CH3NC(CH3)NCH2 adsorbed on Rh(111) by rev-vdW-DF2 => minimum adsorbate–surface C–Rh distance 2.08 Å, minimum adsorbate–surface N–Rh distance 2.05 Å, length of the longest C-N bond within the adsorbed species 1.45 Å, intramolecular C–C bond length of the adsorbed species 1.50 Å